Calculated properties

Compound & System & Theory & Remark & (+1/0) charge transition level above the VBM of orthorhombic Hf$_{0.5}$Zr$_{0.5}$O$_{2}$ [eV] \\
\hline
O vacancy close to the o-Hf$_{0.5}$Zr$_{0.5}$O$_{2}$(100)/a-Al$_{2}$O$_{3}$ heterointerface & 1.9 Å from interface 2 in a-Al$_{2}$O$_{3}$, coordinated by 3 Al & TASK & one site in one model; a metastable level in HSE06; not converged with the cell's size; the same calculation in HSE06 missed its lab check & 2.73 \\